Computed values

When a free-standing rutile (P42/mnm) TiO2(110) slab with 6 cation layers (1 Hf_Ti in a bare 2×1 cell of 38 Å², dopants in the first subsurface cation layer) is calculated with one-shot HSE06 on r²SCAN+rVV10 orbitals and geometries (remark: not checked against measurements), the solution energy (taking up monoclinic HfO2 and giving off rutile TiO2) is 0.462 eV per Hf.